According to mBEEF, AlFeHfPt (110) (F-43m, no. 216) (6.6 Å thick layer) has an electron work function of 4.50 eV. At the vdW-DF-C09 level, Ca4La (11-20) (R-3m, no. 166) (3.8 Å thick layer) shows an electron work function of 1.60 eV. According to r²SCAN, NbSi4Ti (001) (C2/m, no. 12) (14.3 Å thick layer) has an electron work function of 4.42 eV. According to GGA-PBEsol, AlC2Cr4Ge (11-20) (P-6m2, no. 187) (7.1 Å thick layer) has an electron work function of 4.25 eV. According to GGA-PBEsol, a (100) film of HfRhSi (about 13 Å thick, with Ti for the outermost Hf) has an electron work function of 3.26 eV. At the r2SCAN+SOC level, AgCa2 (101) (I4/mcm, no. 140) (12.2 Å thick layer) shows an electron work function of 2.83 eV. At the HISS+SOC level, NiTa (001) (P4/nmm, no. 129) (17.3 Å thick layer) shows an electron work function of 4.71 eV. According to GGA-PBEsol, Mo13V2 (001) (P-1, no. 2) (12.7 Å thick layer) has an electron work function of 3.86 eV. According to HSEsol, GaOSc3 (10-10) (P6_3/mmc, no. 194) (5.3 Å thick layer) has an electron work function of 4.00 eV. At the HSE level, the (110) surface of RhPt (I41/amd) (8.2 Å film) shows an electron work function of 4.69 eV. At the GGA-PBEsol level, Au3Pt (110) (P4/mmm, no. 123) (8.1 Å thick layer) shows an electron work function of 5.38 eV. At the BLYP level, ThCr2Si2-type Co2Si2Sr (100) (7.8 Å thick layer) shows an electron work function of 3.43 eV. At the LDA level, HfNbSn (001) (I4/mmm, no. 139) (7.6 Å thick layer) shows an electron work function of 4.49 eV. At the HSE level, the (100) surface of BaPd2InAl (P4/nmm) (4.6 Å film) shows an electron work function of 2.19 eV. According to HSE, the (110) surface of IrNi3 (P4/mmm) (11.0 Å film) (remark: doubtful: the cells may be in different spin or electronic states, so their differences needn't come from the stated change) has an electron work function of 4.66 eV. At the HSE level, the (010) surface of Co2Ag3Al3 (Cm) (4.3 Å film) (remark: doubtful) shows an electron work function of 4.10 eV.